Q: What does DFT-HSE06 give for CH2ClF (#4)?
A: The theoretical bandgap is 7.7 eV.

Task: estimate the DFT-HSE06 result for AlLa3O6 (#36).
Answer: theoretical bandgap 5.8 eV

Task: estimate the DFT-HSE06 result for Mg7H10F4 (C2/m).
Answer: theoretical bandgap 5.9 eV

As measured, KIO3 (P1) has an optical gap of 4.02 eV (single crystal, 298 K, optical absorption edge).
Task: estimate the DFT-r2SCAN result for KIO3 (#19).
Answer: theoretical bandgap 3.5 eV